First-principles data

| compound | symmetry | functional | remark | formation energy [eV atom⁻¹] |
|---|---|---|---|---|
| monoclinic Ge₂Se₅ | C2/m, monoclinic | DFT-PBEsol | - | -0.09 |
| trigonal silver gallium oxide | P3m1, trigonal | DFT (r2SCAN) | - | -1.36 |
| HfTiSi | P4/nmm | DFT (LDA) | doubtful: it includes the strain energy of another functional's geometry | -0.78 |
| orthorhombic Ti₃Ag₃Au | Amm2, orthorhombic | DFT-PBEsol | - | -0.16 |
| Nb2S5 | Pnma | MACE-MPA-0 (machine-learned potential) | - | -0.67 |
| trigonal W₂ZrS₅Te | P3m1, trigonal | HSE06+D3(BJ) | doubtful: it includes the strain energy of another functional's geometry | -0.97 |
| hexagonal BiSF | P6₃mc, hexagonal | HSE06+D3(BJ) | - | -1.31 |
| monoclinic Al₅BP₆ | C2/m, monoclinic | DFT-PBEsol | - | -0.15 |
| monoclinic FeAuSb₄ | P2/m, monoclinic | PET-OMat-S (machine-learned potential) | - | -0.04 |
| rhombohedral Sr₂AsBr | R3̄m, rhombohedral | DFT-PBEsol | - | -1.65 |
| trigonal Au₃CuInBi | P3m1, trigonal | DFT-PBEsol | - | -0.02 |
| monoclinic Al₆N₃As₂Sb | Cm, monoclinic | DFT-PBEsol | - | -0.57 |